Simulation summary

| crystal | space group | case | functional | remark | result | experiment |
|---|---|---|---|---|---|---|
| C14H14Cl2HgN2O | P-1 | - | rVV10 | doubtful | hole mass (harmonic mean over directions) 2.803 m_e | - |
| demicheleite-(I) (bismuth thioiodide) | Pnma | - | PBEsol+D3(BJ) | - | hole mass (harmonic mean over directions) 0.934 m_e | - |
| bismuth(III) oxyiodide | - | sheet, in-plane strain: +0.75%, biaxial | LDA | - | hole mass (harmonic mean over directions) 0.469 m_e; energy relative to the unstrained cell 1.056 meV/atom; mean in-plane stress, positive in tension 0.935 N/m | - |
| Pb2Zn4SSe5 | P3m1 | - | PBEsol | - | hole mass (harmonic mean over directions) 1.018 m_e | - |
| cubic indium digermanate | - | (111) in-plane biaxial strain of +1.5% | r2SCAN | doubtful | hole mass (harmonic mean over directions) 1.908 m_e | - |
| potassium lutetium sulfide | R-3m | - | PBEsol+D3 | - | hole mass (harmonic mean over directions) 0.467 m_e | - |
| Ba2SrAl2As4 | C2/m | - | r2SCAN | - | hole mass (harmonic mean over directions) 0.592 m_e | - |
| post-perovskite magnesium metagermanate | - | (001) in-plane biaxial strain of +0.5% | LDA | doubtful | hole mass (harmonic mean over directions) 1.666 m_e | - |
| C8H6Te2 | P21/c | - | r2SCAN+D3(BJ) | doubtful | hole mass (harmonic mean over directions) 1.439 m_e | - |
| PbLa2Nb2O9 | I4/mmm | lattice parameters set to BaLa2Nb2O9 values | PBEsol | - | hole mass (harmonic mean over directions) 1.081 m_e | - |
| CaB2O4 | Cccm | - | LAK | doubtful | hole mass (harmonic mean over directions) 1.367 m_e | - |
| Sc3AlO6 | R3 | pressurized to 9 GPa | PBEsol | doubtful | hole mass (harmonic mean over directions) 1.267 m_e | - |
| CaCu2O2 | I41/amd | - | r2SCAN+D4 | - | hole mass (harmonic mean over directions) 0.620 m_e | - |
| PbZn2SeTe2 | P3m1 | - | PBEsol | - | hole mass (harmonic mean over directions) 0.356 m_e | - |
| K2CdTiO4 | I-4 | strained +1.12% in shear between [001] and [110] | r2SCAN+D3(BJ)-ATM | doubtful | hole mass (harmonic mean over directions) 5.951 m_e | - |
| ZrTiNi2Si2 | R3m | - | r2SCAN | - | hole mass (harmonic mean over directions) 0.878 m_e; shear modulus (Hill average) 95.35 GPa; Young's modulus (Hill average) 239.1 GPa; elastic constant C11 292.6 GPa; elastic constant C12 95.16 GPa | - |
| Y2S2Te | P-3m1 | - | LDA | - | hole mass (harmonic mean over directions) 0.341 m_e | - |
| K2GeBr6 | I4/m | - | LDA | doubtful | hole mass (harmonic mean over directions) 1.195 m_e | - |
| TaS2H | R3m | - | rMS-RPBEl | - | hole mass (harmonic mean over directions) 0.894 m_e | - |
| Sc2S2Se | Immm | - | PBEsol | - | hole mass (harmonic mean over directions) 0.307 m_e; shear modulus (Hill average) 36.30 GPa; Young's modulus (Hill average) 90.23 GPa; Poisson's ratio (Hill average) 0.243; longitudinal speed of sound in a polycrystal 5.513 km/s | - |
| Hf4SnS10 | C2/m | - | r2SCAN+D3(BJ) | - | hole mass (harmonic mean over directions) 0.836 m_e | - |
| CsCl-type thallium monobromide | - | - | LDA | - | hole mass (harmonic mean over directions) 0.260 m_e | hole mass = 0.7 m_e (cubic, polaron) |
| Rb2KAu3Sb2 | R-3m | lattice parameters set to Rb2KAg3Sb2 values | PBEsol | doubtful | hole mass (harmonic mean over directions) 0.522 m_e | - |
| ordered CdSe0.75Te0.25 | Cm | (100) in-plane biaxial strain of +2.4%, no out-of-plane cell relaxation | PBEsol | doubtful: the gap is so narrow that the bands may be inverted | hole mass (harmonic mean over directions) 0.123 m_e | - |
| LaYCu2O4 | P-3m1 | - | r2SCAN | doubtful | hole mass (harmonic mean over directions) 3.001 m_e | - |
| fergusonite lutetium orthotantalate | C2/c | (001) in-plane biaxial strain of -1% | PBEsol | - | hole mass (harmonic mean over directions) 1.766 m_e; energy relative to the unstrained cell 2.247 meV/atom; mean in-plane stress, positive in tension -2.788 GPa | - |
| K2CaPbI6 | Fm-3m | - | MGGAC | - | hole mass (harmonic mean over directions) 1.738 m_e; median energy of the optical transitions 7.133 eV | - |
| La3AgO6 | P2/m | - | r2SCAN | - | hole mass (harmonic mean over directions) 2.389 m_e; shear modulus (Hill average) 33.09 GPa; Young's modulus (Hill average) 91.00 GPa; Poisson's ratio (Hill average) 0.375; longitudinal speed of sound in a polycrystal 4.983 km/s | - |
| C4H8N10O8 | P-1 | -1.6% biaxial strain in the (010) plane | r2SCAN+rVV10 | doubtful | hole mass (harmonic mean over directions) 4.905 m_e | - |
| calcium thioaluminate | I422 | -0.8% uniaxial strain parallel to [100] | LDA | doubtful | hole mass (harmonic mean over directions) 1.072 m_e | - |
| GeSn2Zn3O6 | P4mm | at 2 GPa | LDA | - | hole mass (harmonic mean over directions) 0.941 m_e | - |
| Ruddlesden-Popper distrontium stannate | I4/mmm | - | vdW-DF-cx | - | hole mass (harmonic mean over directions) 1.348 m_e | - |